According to PBE+rVV10L, Co3GePdSi3 [R3] (ε = -3.6% along [0001], all other strain components zero) has an electronic density of states near the Fermi level (within about 0.2 eV) of 0.420 states/eV per atom.
According to DFT-r2SCAN, CoNiRuSi6 [Imm2] has an electronic density of states near the Fermi level (within about 0.2 eV) of 0.311 states/eV per atom.
According to rSCAN, Si4TiV [Amm2] (biaxial ε∥ = +3.6%, (001) plane) has an electronic density of states near the Fermi level (within about 0.2 eV) of 0.459 states/eV per atom.
According to DFT-PBE, CdHg4Sr2Tl [R-3m] has an electronic density of states near the Fermi level (within about 0.2 eV) of 0.444 states/eV per atom, a modulus of rigidity (Hill average) of 6.21 GPa, an isotropic Young's modulus in the Voigt–Reuss–Hill (VRH) scheme of 17.42 GPa, an elastic modulus C11 of 39.89 GPa, an elastic modulus C12 of 26.10 GPa and an elastic modulus C13 of 22.79 GPa.
At the DFT-PBE level, B2FeNi3 [Fmm2] (biaxial ε∥ = +0.75%, (100) plane) shows an electronic density of states near the Fermi level (within about 0.2 eV) of 0.808 states/eV per atom, a spin polarisation near the Fermi level of -28.82 %, a maximum spin magnetic moment on a single atom of 1.943 μ_B, an E_strained − E_unstrained of 1.222 meV/atom and a half-trace of the in-plane stress tensor (compression negative) of 2.884 GPa.
According to DFT-PBE, FeW3 [R-3m] has an electronic density of states near the Fermi level (within about 0.2 eV) of 0.749 states/eV per atom, a mean Fermi speed of 4.641 10⁵ m/s, a spin polarisation near the Fermi level of 30.91 % and a maximum spin magnetic moment on a single atom of 2.310 μ_B.
According to DFT-PBEsol, C2MoSi [P3m1] (biaxial ε∥ = +1.6%, (0001) plane) has an electronic density of states near the Fermi level (within about 0.2 eV) of 0.304 states/eV per atom and a mean Fermi speed of 3.405 10⁵ m/s.
At the TPSS level, face-centered cubic Au shows an electronic density of states near the Fermi level (within about 0.2 eV) of 0.281 states/eV per atom, a mean Fermi speed of 13.53 10⁵ m/s, a ħω_p (directional average) of 8.949 eV and a bulk resistivity × MFP, directional mean of 8.450 10⁻¹⁶ Ω m². In experiments on it, the plasma energy is 9.03 eV.
At the DFT-PBE level, Ni3Ag3Sn2 [Pm] shows an electronic density of states near the Fermi level (within about 0.2 eV) of 0.552 states/eV per atom.
According to DFT-r2SCAN, WMo2C3 [P-6m2] has an electronic density of states near the Fermi level (within about 0.2 eV) of 0.184 states/eV per atom.
According to LAK, GePdTi [P4/nmm] has an electronic density of states near the Fermi level (within about 0.2 eV) of 0.718 states/eV per atom.
At the MS2 level, ScAs [Fm-3m] (on the lattice of HoAs) shows an electronic density of states near the Fermi level (within about 0.2 eV) of 0.105 states/eV per atom.
According to DFT (LDA), AlCTaZr [P-3m1] (lattice fixed to that of TiTaAlC) has an electronic density of states near the Fermi level (within about 0.2 eV) of 0.353 states/eV per atom.
According to DFT-r2SCAN, S2Ti [P-3m1] has an electronic density of states near the Fermi level (within about 0.2 eV) of 0.110 states/eV per atom.
According to DFT-PBEsol, MgNb [Pm-3m] has an electronic density of states near the Fermi level (within about 0.2 eV) of 1.130 states/eV per atom and a mean Fermi speed of 3.454 10⁵ m/s.
According to DFT-PBE, CsCl-type RuTi has an electronic density of states near the Fermi level (within about 0.2 eV) of 0.254 states/eV per atom and a mean Fermi speed of 7.335 10⁵ m/s.